Computed values

amorphous InGaZnO4 of low density (5.53 g/cm³), O atom (neighbours In at 2.10 Å (which has 5 O), In at 2.17 Å (5 O), In at 2.26 Å (6 O), In at 2.35 Å (6 O); 2.31 Å from the defect) at an O vacancy (charge +2; the missing O was bonded to 2 In and 2 Ga; nearest metals In at 2.3 Å, Ga at 2.5 Å, In at 2.6 Å, Ga at 3.0 Å and Ga at 3.3 Å) by HSE06 ΔSCF on r2SCAN geometries (remark: not checked against measurements; a learned potential made the glass; without the cell's charged background, about 0.2 eV higher per unit of positive charge) → O 1s XPS binding energy shift vs. the mean over O atoms in the defect-free film 0.35 eV